## L12 Co3Pd, (111) facet, 4.1 Å thick film
PBEsol+SOC results
net magnetization: 1.44 μ_B/atom